crystal, space group, method, result
Ce5Y2O13, R3m, r²SCAN, computed minimum direct energy gap 1.57 eV
ScHf3As4, I4/mmm, r²SCAN, per-atom electron population of the occupied Sc(3d) states 1.9; centroid of the occupied Sc 3d PDOS (EF = 0) -3.31 eV; per-atom electron population of the occupied Hf(5d) states 3.0; per-atom electron population of the occupied As(4s) states 1.5; centroid of the occupied As 4s PDOS (EF = 0) -12.19 eV; per-atom electron population of the occupied As(4p) states 3.9
Y3Pt4Ge6, P21/m, r²SCAN, C11 218 GPa; C12 82.1 GPa; C13 107 GPa; C22 188 GPa; C23 115 GPa; C33 159 GPa
BaCa2Al, P4/mmm, r²SCAN, free-carrier plasma energy without interband screening 3.27 eV; smallest eigenvalue of the unscreened plasma frequency tensor 1.12 eV; lowest plasmon energy 8.80 eV; LSPR quality factor −ε′/ε″ (λ = 633 nm) 0.49; solar absorptance αs (opaque) 41 %; fraction of daylight transmitted by a 10-nm-thick film 42 %
TlSn2Br6, C2/m, r²SCAN+rVV10, interband ε2 at 0.5 eV 0.00; interband ε2 at 0.75 eV 0.00; interband ε2 at 1 eV 0.06; interband ε2 at 1.25 eV 0.29; interband ε2 at 1.5 eV 0.39; interband ε2 at 2 eV 0.48
AgZnGa4, P2/c, r²SCAN, CIE 1976 lightness 92; CIELAB a* 0.00; color parameter b* -1; C*ab 1
Sc3BSb, Pm-3m, r²SCAN, average volume per atom 19.8 Å3/atom
La9Mg2In, P4/mmm, r²SCAN, NN La–La separation 3.44 Å; nearest-neighbour bond length d(La–In) 3.48 Å; nearest-neighbour bond length d(La–Mg) 3.53 Å
SrCaY2S4, P2/m, r²SCAN, ⟨V_Bader⟩(Sr) 17.8 Å3; ⟨V_Bader⟩(Ca) 13.7 Å3; ⟨V_Bader⟩(Y) 15.5 Å3; ⟨V_Bader⟩(S) 30.1 Å3
KCrAlH6, P-6m2, r²SCAN, average volume per atom 10.8 Å3/atom
Sr2CoUO6, P21/c, r²SCAN+U shifted to the HSE06 gap, direct absorption onset at α = 1 μm⁻¹ 3.86 eV; computed absorption edge offset above Eg 0.87 eV; direct absorption onset at α = 10 μm⁻¹ 3.97 eV; direct-transition absorption coefficient α(589 nm) 0.00 per μm; maximum theoretical PV efficiency for a 0.5-micrometer-thick absorber (direct absorption only) 0.7 %
WMo2Se2S4, P-6m2, r²SCAN+rVV10, ⟨V_Bader⟩(W) 13.8 Å3; ⟨V_Bader⟩(Mo) 12.6 Å3; ⟨V_Bader⟩(Se) 22.8 Å3; ⟨V_Bader⟩(S) 22.7 Å3